DFT results

We ran PBEsol on monoclinic Ba4FeCuO6 in C2/m and found that its magnetic moment is 0.25 μ_B/atom.
We ran HISS+SOC on tetragonal CsKNaLuF6 in I-4 and found that its atomic volume is 17.4 Å3/atom.
We ran r2SCAN on Zr6PtPd in Pm-3 (remark: doubtful) and found that its electron-phonon coupling constant λ is 1.197 and its electron MFP at 300 K is 1.440 nm.
When In3GaB2Sb6 in P3m1 is calculated with WC (remark: doubtful: it includes the strain energy of another functional's geometry), the formation energy per atom is 0.29 eV per atom.